Calculated properties

| formula | space group | case | method | result |
|---|---|---|---|---|
| La4SnSbSe2 | P2/m | neutral V_{La} (next to 1 Sb, 3 Se and 2 Sn), 32 atoms/cell | AM05 | N(E) within ~0.4 eV of E_F 0.423 states/eV per atom |
| Co3Ni | Pm-3m | (111) facet, film thickness 6.0 Å | DFT (r2SCAN) | surface energy σ 2.3 J/m^2 |